atomic Br adsorbed on bare cubic TaN(100), distorted, at an adsorbate coverage of 0.65 per square nanometre / rev-vdW-DF2 (remark: the thin slab distorts; the surface is metastable, as it has a lower form) / shortest Br-Ta bond length between adsorbate and surface 2.57 Å
Ta(110) with adsorbed HBr and no other surface species or termination layer, molecular adsorption, coverage 0.81 nm⁻² / r2SCAN+rVV10 (remark: at best metastable, as a reacted form is lower in r2SCAN+rVV10) / shortest Br-Ta bond length between adsorbate and surface 2.79 Å / largest change in Br-H bond length on adsorption 0.029 Å